Computed values

## Sc$_3$Au$_2$Zn$_2$In$_2$ (Cm)
SevenNet-0 (machine-learned potential) results
energy of formation: -0.55 eV/atom

## InGa$_3$N$_3$Sb (P3m1)
PBEsol results
energy of formation: -0.13 eV/atom